Computed values

dissociative ionization of gaseous TaHF2 into TaF2 + H⁺ + 2 e⁻ by electron impact / r²SCAN-D4//ωB97X-D3(BJ) (remark: not checked against measurements; a ground state's spin is unsure) / thermochemical threshold at 0 K: 16.74 eV